Calculated properties

When tetrakis(dimethylamido)hafnium adsorbed on a full inhibitor layer of HCOOH (bound by HCOOH + OH* → CHO2* + H2O; 4.1 per nm²) on amorphous SiO2 with 4.1 OH per nm² (1.45 nm² cell, gas at 10 Pa) is calculated with transition-state theory on HSE06-D3(BJ)//r2SCAN+rVV10 (remark: not checked against measurements; one patch of a glass that a learned potential made; the slab has a lower form; with estimated vibrations), the log10 of the equilibrium fractional coverage by the intact molecule, ignoring reactions (250 °C) is -11.4.